Crystal	Functional	Remark	Result
amorphous SiB<sub>6</sub>C<sub>9.667</sub> (ρ = 3.066 g/cm³)	r²SCAN+rVV10	a learned potential made the glass	Young's modulus E 508 GPa; average coordination number 4.33; average bond length 1.656 angstrom; formation energy 0.498 eV atom⁻¹; mean normal stress (positive in compression) 18 GPa
amorphous As54S46	r²SCAN+D3	a learned potential made the glass	formation energy -0.0223 eV atom⁻¹
amorphous Si<sub>38.7</sub>Al<sub>2</sub>O<sub>16.6</sub>N<sub>42.6</sub>	r²SCAN with HSE06's shift	a learned potential made the glass	calculated E<sub>Tauc</sub> 4.95 eV; RI at 633 nm 1.895
amorphous Si44Y35Al21 oxynitride with 20% N	r²SCAN with HSE06's shift	a learned potential made the glass	calculated E<sub>Tauc</sub> 5.20 eV; RI at 633 nm 1.832
amorphous silicon-tellurium-selenium (35 at.% Si, 50 at.% Te and 15 at.% Se)	r²SCAN with HSE06's shift	a learned potential made the glass	RI at 1550 nm 2.684
amorphous arsenic-selenium-sulfur (5 at.% As, 10 at.% Se and 85 at.% S)	DFT (r2SCAN)	a learned potential made the glass	zero-frequency dielectric constant 5.01
amorphous B<sub>18.1</sub>Al<sub>13.9</sub>Si<sub>10.1</sub>O<sub>37.7</sub>N<sub>20.3</sub>	DFT (r2SCAN)	a learned potential made the glass	zero-frequency dielectric constant 5.93
amorphous Zn42Ge30Si20In8 oxide	DFT (r2SCAN)	a learned potential made the glass	zero-frequency dielectric constant 9.42
amorphous germanium-tellurium-selenium (33 at.% Ge, 20 at.% Te and 47 at.% Se)	DFT (r2SCAN)	a learned potential made the glass	zero-frequency dielectric constant 11.8
amorphous germanium-silicon-tellurium (21 at.% Ge, 40 at.% Si and 39 at.% Te)	r²SCAN with HSE06's shift	a learned potential made the glass; this method failed a lab check: Tauc gap, between like materials	calculated E<sub>Tauc</sub> 0.743 eV
amorphous Si-Ca-Al-Ge-O (cation ratio Si:Ca:Al:Ge = 57:18:13:12)	DFT (r2SCAN)	a learned potential made the glass	zero-frequency dielectric constant 5.97
amorphous Zn50Ge26Si24 oxide	r²SCAN with HSE06's shift	a learned potential made the glass	RI at 633 nm 1.784
amorphous germanium-arsenic-sulfur (18 at.% Ge, 26 at.% As and 56 at.% S)	DFT (r2SCAN)	a learned potential made the glass	zero-frequency dielectric constant 7.90
amorphous B<sub>0.054</sub>C<sub>0.946</sub>:H (8 at.% H, ρ = 2.410 g/cm³)	r²SCAN+rVV10	a learned potential made the glass	Young's modulus E 345 GPa; average coordination number 3.27; average bond length 1.482 angstrom; formation energy 0.501 eV atom⁻¹; mean normal stress (positive in compression) 0.65 GPa
amorphous Si<sub>33.2</sub>Mg<sub>2.9</sub>O<sub>53</sub>N<sub>10.9</sub>	DFT (r2SCAN)	a learned potential made the glass	zero-frequency dielectric constant 4.93
amorphous Si<sub>26.7</sub>Mg<sub>17</sub>O<sub>28.1</sub>N<sub>28.1</sub>	DFT (r2SCAN)	a learned potential made the glass	zero-frequency dielectric constant 8.88
amorphous Hf<sub>29.5</sub>Si<sub>6.6</sub>Al<sub>2.7</sub>O<sub>30.6</sub>N<sub>30.6</sub>	r²SCAN+rVV10	a learned potential made the glass	gravimetric density 8.602 g cm⁻³; Young's modulus E 169 GPa; average cation coordination 5.51; average bond length 2.071 angstrom; formation energy -2.53 eV atom⁻¹
amorphous Ga-Si-Ge-O (cation ratio Ga:Si:Ge = 52:28:20)	DFT (r2SCAN)	a learned potential made the glass	zero-frequency dielectric constant 8.08
amorphous Si-K-Na-O (cation ratio Si:K:Na = 55:30:15)	r²SCAN+rVV10	a learned potential made the glass	gravimetric density 2.349 g cm⁻³; Young's modulus E 43.4 GPa; average cation coordination 4.89; average bond length 2.227 angstrom; formation energy -2.75 eV atom⁻¹
amorphous B-Si-O (cation ratio B:Si = 51:49)	DFT (r2SCAN)	a learned potential made the glass	zero-frequency dielectric constant 3.64
amorphous arsenic-antimony-selenium (11 at.% As, 42 at.% Sb and 47 at.% Se)	r²SCAN with HSE06's shift	a learned potential made the glass	RI at 1550 nm 3.703
amorphous Si-La-Sr-O (cation ratio Si:La:Sr = 54:40:6)	r²SCAN+rVV10	a learned potential made the glass	gravimetric density 4.358 g cm⁻³; Young's modulus E 77.7 GPa; average cation coordination 5.45; average bond length 2.162 angstrom; formation energy -3.36 eV atom⁻¹
amorphous Ca38Si32Al30 oxide	DFT (r2SCAN)	a learned potential made the glass	zero-frequency dielectric constant 9.59
amorphous Al-Si-B-O (cation ratio Al:Si:B = 48:30:22)	r²SCAN+rVV10	a learned potential made the glass	gravimetric density 2.506 g cm⁻³; Young's modulus E 84.4 GPa; average cation coordination 4.00; average bond length 1.673 angstrom; formation energy -2.94 eV atom⁻¹